Calculated properties

Compound	System	Theory	Remark	Result
CF2 adsorbed on α-quartz SiO2(0001) with 9.7 × 10¹⁴ geminal silanols per cm²	molecular adsorbate, areal density 0.70 nm⁻²	RPA+rSE@PBEsol//r2SCAN+rVV10	not checked against measurements; at best metastable, as a reacted form is lower in r2SCAN+rVV10	E_ads (negative for stable adsorption) -0.23 eV
HfCl4 on Cl-terminated Si(111), all top-layer Si dangling bonds capped by Cl	molecular adsorbate, areal density 0.87 nm⁻²	r2SCAN+rVV10	not checked against measurements	E_ads (negative for stable adsorption) -0.34 eV
CH3NH2 adsorbed on Al-terminated θ-CuAl2(001)	-	rev-vdW-DF2	this method missed its lab check	adsorption energy (negative values indicate binding) -1.12 eV; E_f [CH4(g)/NH3(g)/H2(g) reference] -0.09 eV
pyrrolidine adsorbed on hydroxylated α-Al2O3(0001), with 15.3 bridging OH per nm²	molecular adsorbate, areal density 0.73 nm⁻²	r2SCAN+rVV10	not checked against measurements	E_ads (negative for stable adsorption) -0.69 eV
Ti(OiPr)4 adsorbed on bare TiN(100)	coverage 0.56 per nm², intact	rev-vdW-DF2	the same calculation in r2SCAN+rVV10 missed its lab check	E_ads (negative for stable adsorption) -3.71 eV
cyclo[CH(CH2CH3)CH2CH2CH2CH2CH2](ads) on Ru(10-15)	-	r2SCAN+rVV10//rev-vdW-DF2	the same calculation in rev-vdW-DF2 missed its lab check	adsorption energy (negative values indicate binding) -1.48 eV; reaction energy of formation from gaseous CH4 and gaseous H2 4.22 eV
CO adsorbed on CO-covered Mo(110) (initial coverage 10.7 per nm²)	surface cell area 1.12 nm²	optB88-vdW//rev-vdW-DF2	the same calculation in rev-vdW-DF2 missed its lab check on clean surfaces	adsorption energy (negative values indicate binding) -0.80 eV; change in adsorption energy relative to the clean surface (positive = weaker binding) 1.11 eV
SiH3CH3 on (010)-oriented NiSi with a mixed Ni/Si terminating layer (crystal axes chosen so that b < a < c)	-	rev-vdW-DF2	this method missed its lab check	adsorption energy (negative values indicate binding) -0.89 eV; E_f [CH4(g)/SiH4(g)/H2(g) reference] -0.64 eV
tmeda adsorbed on Ni-terminated δ-Ni2Si(100) (axes b < a < c)	tmeda: tetramethylethylenediamine	RPBE//rev-vdW-DF2	the same calculation in rev-vdW-DF2 missed its lab check	adsorption energy (negative values indicate binding) -0.77 eV; E_f [CH4(g)/NH3(g)/H2(g) reference] 6.39 eV
SiCl3CH2CHCH2 adsorbed on Si-terminated CoSi2(111)	-	r2SCAN+rVV10//rev-vdW-DF2	the same calculation in rev-vdW-DF2 missed its lab check	adsorption energy (negative values indicate binding) -0.88 eV; formation energy ΔEf with respect to gaseous CH4, SiH4, HCl and H2 -0.21 eV
C2H4 on fluorinated monoclinic HfO2(001) with F_br at 7.6 nm⁻²	molecular adsorbate, areal density 0.95 nm⁻²	rev-vdW-DF2//r2SCAN+rVV10	not checked against measurements; one of several forms of this termination; the surface is metastable, as it has a lower form	E_ads (negative for stable adsorption) -0.51 eV
SiBr2I2 adsorbed on Si-terminated Mo3Si(110)	-	optB88-vdW//rev-vdW-DF2	the same calculation in rev-vdW-DF2 missed its lab check	adsorption energy (negative values indicate binding) -2.35 eV; formation energy ΔEf with respect to gaseous HBr, SiH4, HI and H2 -5.25 eV
butanal adsorbed on β-Si3N4(0001) with 6.0 F and 6.0 NH per nm²	molecular adsorbate, areal density 0.67 nm⁻²	rev-vdW-DF2//r2SCAN+rVV10	not checked against measurements	E_ads (negative for stable adsorption) -0.57 eV
Si-terminated MoSi2(10-11) slab (hexagonal bulk structure) with NO adsorbed	-	rev-vdW-DF2	this method missed its lab check; some starts fell apart, so it may be short-lived	adsorption energy (negative values indicate binding) -2.49 eV; E_f [NH3(g)/H2O(g)/H2(g) reference] 1.72 eV
EtCpH on Ir(211)	EtCpH: 1-ethylcyclopentadiene	RPBE//rev-vdW-DF2	the same calculation in rev-vdW-DF2 missed its lab check	adsorption energy (negative values indicate binding) -1.89 eV; reaction energy of formation from gaseous CH4 and gaseous H2 6.06 eV
adsorption structure of O2 on bare, non-hydroxylated β-Ga2O3(010)	molecular adsorbate, areal density 0.73 nm⁻²	RPBE-D3//r2SCAN+rVV10	not checked against measurements; its spin isn't that in which it was relaxed; the gap nearly closes, so it's sensitive to the cell and method; the surface is metastable, as it has a lower form	E_ads (negative for stable adsorption) -0.19 eV
AlCl3 adsorbed on bare Ge(100), with buckled dimers (p(2×2))	coverage 0.78 per nm², intact	ωB97M-V//r2SCAN+rVV10	the same calculation in r2SCAN+rVV10 missed its lab check; counts from the monomer, though the vapour can be largely dimers	E_ads (negative for stable adsorption) -1.88 eV